DFT results

A substitutional As impurity at the O site (As_O) (4-fold site) in Ca2SnO4 in #55 (1 out of 16) was studied in r2SCAN+rVV10, where its net spin moment of the cell equals 1 μB and its largest spin moment on one atom equals 0.482 μB.

Ir4Co6AgRh in Fmm2 was studied in r²SCAN (remark: doubtful: it includes the strain energy of another functional's geometry), where its energy of mixing from Ir2Co3Ag and Ir2Co3Rh in the Pmm2 structure equals 12.16 meV/atom.

La2ScTe2S2 in #139 was studied in MACE-MPA-0 (machine-learned potential), where its volume equals 27.5 Å³/atom.

Au3AgZn4 in #166 was studied in GGA-PBEsol, where its bulk modulus equals 135 GPa.

Within HSE, a substitutional Mg impurity at the Co site (Mg_Co) in Ca3ScCoO6 in #167 (1 out of 4) is found to have a calculated gap between filled and empty levels of 1.912 eV, a net spin moment of the cell of 1 μB and a largest spin moment on one atom of 0.627 μB.

Within DD-r2SCANH, MgCd2Zn4O7 in #8 is found to have a calculated widest gap near the Fermi level of 2.973 eV and a calculated gap between filled and empty levels of 2.973 eV.

Within r²SCAN, neutral S on the Sn site (S_Sn) in Ag2CdSnS2Se2 in #5 (32 atoms/cell) is found to have a mean outward shift of the defect site's first shell of neighbours of -0.023 Å and a largest shift of a host atom of 0.353 Å.

The (100) facet of SrAc2S2H4 in #139 (6.2-Å-thick slab) was studied in HSE, where its surface energy equals 0.95 J/m2.

Within r2SCAN+SOC, the (10-10) facet of Sr3PdSn3Bi2 in #189 (14.1-Å-thick slab) (remark: doubtful: it includes the strain energy of another functional's geometry) is found to have a surface energy of 0.35 J/m2.

Within r²SCAN, KRb4AuO2Te in P4/mmm is found to have a bulk modulus of 23 GPa.

Within rVV10, a freestanding sheet of In2SiS2Se in #2 (1-layer-thick film) is found to have a cleavage energy of 0.45 J/m2.

A neutral Na monovacancy (V_Na) in NaICl2 in #166 (28 atoms/cell) was studied in HSE, where its calculated widest gap near the Fermi level equals 2.598 eV and its calculated gap between filled and empty levels equals 0.000 eV.

Within r²SCAN, the (11-20) facet of Ru2CoNi in #166 (3.9-Å-thick slab) is found to have a density of states within about 0.2 eV of the Fermi level of 1.097 states/eV per atom, a spin polarisation near the Fermi level of -29.13 % and a largest spin moment on one atom of 2.103 μB.

Within r²SCAN, the (110) facet of YScAgCu in #216 (4.8-Å-thick slab) is found to have a density of states within about 0.2 eV of the Fermi level of 0.964 states/eV per atom.

BaTa2S6 in C2/m was studied in HSE, where its lattice constant a equals 11.85 Å, its lattice constant b equals 4.715 Å, its lattice constant c equals 9.401 Å, its density equals 4.734 g/cm³, its mean distance to the nearest neighbour equals 2.404 Å and its β of the conventional cell equals 112.5 °.

Tl2HgSnS4 in #5 was studied in DD-RSH-CAM, where its calculated band gap equals 2.43 eV.

Sr4MgIn3 in #166 was studied in GGA-PBEsol, where its volume equals 32.5 Å³/atom.

Within r2SCAN+rVV10, a freestanding sheet of AlB2N3 in #193 (1-layer-thick film) is found to have an ionization potential of 5.66 eV.

I substituting for Br (site 2 of 2) in CaHBr2 in P-1 (1 in 16) was studied in WC (remark: doubtful: it includes the strain energy of another functional's geometry), where its substitution energy equals 0.55 eV.

Within GGA-PBEsol, Fe3Co5 in #156 is found to have a lattice constant a of 2.446 Å, a lattice constant c of 15.83 Å, a density of 9.355 g/cm³, a mean distance to the nearest neighbour of 2.406 Å and a shortest distance between two atoms of 2.341 Å.

The (100) facet of ScRh2Si in #139 (8.2-Å-thick slab) was studied in mBEEF, where its density of states within about 0.2 eV of the Fermi level equals 0.432 states/eV per atom.

A neutral Si monovacancy (V_Si) (site 4 of 4) in Zr3NbSi4C8 in #6 (32-atom cell, μ_i = μ_i(pure element)) was studied in HSE (remark: doubtful: it includes the strain energy of another functional's geometry), where its formation energy equals 3.87 eV.

Cu4C4N4Se3S in #8 was studied in r²SCAN (remark: doubtful), where its electron effective mass equals 1.02 m_e.

CoAgCu2 in #160 was studied in PET-OMat-S (machine-learned potential), where its lowest optical phonon at the zone centre (negative if imaginary) equals 62.23 cm⁻¹.